Simulation summary

1. cubic scandium oxide in No. 206, Co-for-Sc substitution (Co_{Sc}), on the 8a site with 6 O neighbours at a mean 2.12 Å: r2SCAN on-site magnetic moment of Co in the -1 charge state, integrated over the PAW sphere 2.68 μB, on-site magnetic moment of Co in the -2 charge state, integrated over the PAW sphere 2.00 μB